Li adatom on freestanding monolayer 1T-SnS2 by HSE06 (remark: such sites, shapes and spins missed their lab check) -> height of the Li atom above the sheet's outer atomic plane (charge -1) 0.87 Å, Bader charge of the Li atom (charge -1) 0.89 e